r²SCAN+rVV10 run on ordered In0.2Ga0.8Sb (R3m), at T = 300 K finished: a-axis lattice thermal conductivity of a single 100 nm grain = 7.6 W/m·K, b-axis lattice thermal conductivity of a single 100 nm grain = 7.6 W/m·K, lattice thermal conductivity along the c axis within a single 100 nm grain = 3.6 W/m·K
r2SCAN meta-GGA run on Ba3Sc2O5S (P4/mmm), at T = 300 K finished: a-axis lattice thermal conductivity of a single 100 nm grain = 3.5 W/m·K, b-axis lattice thermal conductivity of a single 100 nm grain = 3.5 W/m·K, lattice thermal conductivity along the c axis within a single 100 nm grain = 1.2 W/m·K
r2SCAN meta-GGA run on RbYO2 (R-3m), at 600 K finished: a-axis lattice thermal conductivity of a single 100 nm grain = 3.6 W/m·K, b-axis lattice thermal conductivity of a single 100 nm grain = 3.6 W/m·K, lattice thermal conductivity along the c axis within a single 100 nm grain = 1.7 W/m·K
r²SCAN+U run on SrCoAs2O7 (P21/c), at T = 300 K finished: a-axis lattice thermal conductivity of a single 100 nm grain = 2.1 W/m·K, b-axis lattice thermal conductivity of a single 100 nm grain = 1.9 W/m·K, lattice thermal conductivity along the c axis within a single 100 nm grain = 1.8 W/m·K
r²SCAN+rVV10 run on BaInP (Pnma), at T = 300 K finished: a-axis lattice thermal conductivity of a single 100 nm grain = 1.7 W/m·K, b-axis lattice thermal conductivity of a single 100 nm grain = 2.5 W/m·K, lattice thermal conductivity along the c axis within a single 100 nm grain = 1.9 W/m·K
r2SCAN meta-GGA run on NaAlH4 (I41/a), at T = 300 K finished: a-axis lattice thermal conductivity of a single 100 nm grain = 2.8 W/m·K, b-axis lattice thermal conductivity of a single 100 nm grain = 2.8 W/m·K, lattice thermal conductivity along the c axis within a single 100 nm grain = 2.2 W/m·K
r²SCAN+U run on YCo3O6 (C2/m), at T = 300 K finished: a-axis lattice thermal conductivity of a single 100 nm grain = 29 W/m·K, b-axis lattice thermal conductivity of a single 100 nm grain = 24 W/m·K, lattice thermal conductivity along the c axis within a single 100 nm grain = 10 W/m·K
r2SCAN meta-GGA run on RhTaO4 (I41md), at T = 300 K finished: a-axis lattice thermal conductivity of a single 100 nm grain = 8.0 W/m·K, b-axis lattice thermal conductivity of a single 100 nm grain = 8.0 W/m·K, lattice thermal conductivity along the c axis within a single 100 nm grain = 8.6 W/m·K